{"compound": "Ca7Al4Ge6", "space_group": "Amm2", "method": "DFT (r2SCAN)", "average volume per atom [Å^3/atom]": 24.2}
{"compound": "Cu6GeSi2S9", "space_group": "No. 9", "method": "DFT (r2SCAN)", "density ρ [g/cm³]": 4.16, "energy above the convex hull of competing phases [meV/atom]": 16, "atomization energy per atom [eV/atom]": 4.00}
{"compound": "C40 tantalum disilicide", "system": "(0001) slab", "experiment": "TaSi2 (P6222): work function 4.71 eV (298 K)", "method": "DFT (r2SCAN)", "workfunction [eV]": 4.21}
{"compound": "NiCu3Te8", "space_group": "No. 164", "method": "r2SCAN+rVV10", "density ρ [g/cm³]": 7.64, "energy above the convex hull of competing phases [meV/atom]": 34, "atomization energy per atom [eV/atom]": 3.17, "density of states at the Fermi energy [per eV per atom]": 0.57}